compound & symmetry & method & result \\
\hline
PdCuGa4 & I4/mcm & DFT (r2SCAN) & reflectivity for light of wavelength 450 nm 59 %; reflectivity for light of wavelength 550 nm 70 %; reflectivity for light of wavelength 633 nm 72 %; reflectivity for light of wavelength 650 nm 73 % \\
V12RuSi3 & Pmmm & DFT (r2SCAN) & shear elastic modulus 98.5 GPa; elastic modulus 256 GPa; negative ratio of transverse to axial strain 0.30; crystallographic density D_x 6.40 g cm⁻³; hydrostatic bulk modulus 215 GPa; universal anisotropy 0.04 \\
monoclinic Th2NBr3 & No. 12 & hybrid DFT (HSE06) & computed E_g 0.77 eV \\
monoclinic Mg2Pd4Au3 & No. 12 & DFT (r2SCAN) & ρλ figure of merit along the worst transport axis 19.3 ×10⁻¹⁶ Ω m² \\
monoclinic ThB4O8 & No. 15 & DFT (r2SCAN) & elastic constant C44 129 GPa; elastic constant C55 167 GPa; elastic constant C66 99.1 GPa; elastic constant C15 4.0 GPa; elastic constant C25 11.3 GPa; elastic constant C35 25.9 GPa \\
tetragonal Y2FePt4Ge3 & No. 115 & DFT (r2SCAN) & ρλ figure of merit along the worst transport axis 326 ×10⁻¹⁶ Ω m² \\
Li2MnV(P2O7)2 & P1 & r²SCAN+U & Curie point T_c 17 K; mean-field ordering temperature 32 K; Curie–Weiss θ 28 K; magnon bandwidth 11 meV; spin-wave stiffness constant D 14 meV Å²; A_exch 0.13 pJ/m \\
hexagonal Ca2NiGa3 & No. 194 & DFT (r2SCAN) & mean atoms-in-molecules (AIM) basin volume for Ca 13.8 Å³; mean atoms-in-molecules (AIM) basin volume for Ni 18.5 Å³; mean atoms-in-molecules (AIM) basin volume for Ga 21.8 Å³ \\
tetragonal La5NSe4 & No. 139 & r²SCAN+rVV10 & atomic volume 26.4 Å³ per atom \\
tetragonal plutonium tetraboride & No. 127 & DFT (r2SCAN) & imaginary dielectric function ε_2 (interband only) at 3 eV 10; imaginary dielectric function ε_2 (interband only) at 5 eV 8.9 \\
tetragonal NbPt9Al2 & No. 123 & DFT (r2SCAN) & real part of the dielectric function at 633 nm 14; imaginary part of the dielectric function at 633 nm 38 \\
trigonal TiTa3V8 & No. 156 & DFT (r2SCAN) & absorption cross section per unit volume of a small sphere in water from 400 to 700 nm 9.6 μm²/μm³; absorption cross section per unit volume of a small sphere in water from 700 to 1350 nm 3.2 μm²/μm³ \\
monoclinic NaUI4Br2 & No. 5 & r²SCAN+U & atomic volume 42.0 Å³ per atom \\
trigonal Ba3Fe2WO9 & No. 164 & r²SCAN+U & CBM effective mass 3.90 m_0 \\
triclinic C8H9NO & No. 2 & r²SCAN+rVV10 & hole effective mass at 18° from [01−1] 5.4 m_0; hole effective mass at 6° from [111] 9.9 m_0; hole effective mass m_h* at 22° from [100] 23 m_0 \\
Y6Bi5Te & C2/m & r²SCAN+rVV10 & elastic constant C11 110 GPa; elastic constant C12 30.8 GPa; elastic constant C13 44.2 GPa; elastic constant C22 110 GPa; elastic constant C23 44.1 GPa; elastic constant C33 96.5 GPa \\